Computed values

formula	space group	system	functional	result
La2CuAl3	P6/mmm	-	r²SCAN	density 4.89 g/cm3; decomposition energy ΔE$_{d}$ (compound minus competing phases) 62 meV per atom; cohesive energy E$_{c}$ 4.17 eV atom⁻¹; total density of states (TDOS) at E$_{F}$ 0.73 per eV per atom
(001)-oriented Ti$_{2}$CN surface	P4/nmm	slab: large	BEEF-vdW, on RPBE's structures	BEEF-vdW hydrogen adsorption energy E$_{ads}$ 0.64 eV
KGa$_{2}$W$_{6}$N$_{9}$	P$\bar{6}$	-	r²SCAN	decomposition energy ΔE$_{d}$ (compound minus competing phases) 104 meV per atom; total density of states (TDOS) at E$_{F}$ 0.17 per eV per atom
EuZrSi$_{2}$O$_{7}$	C2	-	r²SCAN	average volume per atom 13 A^3/atom
Ba5VMo4O20	P-1	-	r²SCAN+U	G 25 GPa; elastic modulus 65 GPa
KNaLa$_{2}$V$_{2}$O$_{8}$	P2$_{1}$/m	-	HSE	theoretical E$_{gap}$ 2.5 eV
Pb$_{2}$Si$_{2}$O$_{7}$	C2	-	r²SCAN	K$_{0}$ 101 GPa
Mg$_{2}$Pt$_{3}$B	P4$_{3}$32	-	r²SCAN	K$_{0}$ 178 GPa